| compound | symmetry | theory | remark | energy of mixing from ScGe2NbTe8 and ScSi2NbTe8 in the Cm structure [meV/atom] |
|---|---|---|---|---|
| ScSiGeNbTe<sub>8</sub> | Cm | DFT-r2SCAN | doubtful: it includes the strain energy of another functional's geometry | 9.582 |